| crystal | space group | system | theory | remark | result |
|---|---|---|---|---|---|
| rearranged form of bare β-Ga2O3(010), after replacing 0.7 O per nm² by 2 Br each | - | reaction O(surface) + Br2(g) → 2 Br(surface) + 1/2 O2(g), 1.37 nm² cell | RPBE//r2SCAN+rVV10 | not checked against measurements; a rebuilt layer, which a real surface needn't reach | integral reaction energy at this coverage, averaged from zero coverage -0.98 eV |
| CCHCHCCCO* dissociation into CCHCHCC* and CO* on Mo(111) | - | - | RPBE//rev-vdW-DF2 | not checked against measurements | ΔE_rxn (species adsorbed separately) -0.24 eV |
| charge-compensated Al-doped tetragonal ZrO₂ (P42/nmc) with Al on 6.25% of cation sites and vacancies on 1.56% of O sites | - | clamped to the polar phase's (111) plane at -2% biaxial strain, in its own lowest orientation, one quasi-random Zr30Al2O63 cell | r2SCAN+rVV10 | not checked against measurements | orientationally averaged ε∞ 4.95 |
| (In, Nb) co-doped monoclinic ZrO₂ (P21/c) with 3.12% In and 3.12% Nb on the cation sites | - | stress-free, one quasi-random Zr30InNbO64 cell | DFT (LDA) | not checked against measurements | orientationally averaged ε∞ 5.34 |
| gas-phase silylation MoO2(acac)2 + SiH4 → MoO2(SiH3)(acac) + Hacac | - | Hacac: acetylacetone (enol), acac: acetylacetonate | ωB97X-D3(BJ) | a species has a lower, rearranged form | reaction entropy change ΔS at 298 K and a pressure of 1 bar 61.6 J/(mol K); ΔZPE_rxn 9.1 kJ mol⁻¹ |
| the gas-phase dissociation V(SH)⁺ → V⁺ + SH | - | - | ωB97M-V//ωB97X-D3(BJ) | not checked against measurements | dissociation energy at 0 K 2.75 eV |
| ZnInGaO4 | R3m | Co on Ga's site, with the pure elements as reservoirs | r2SCAN with HSE06 band edges | not checked against measurements | formation energy (EF = Eg/2) 2.61 eV; stable charge state q at midgap EF 0.00 e |
| SiHClI + Br channel of gas-phase SiHClBrI dissociation | - | - | PBE0-D3(BJ)//ωB97X-D3(BJ) | not checked against measurements | energy required to break the bond at T = 0 K 3.78 eV |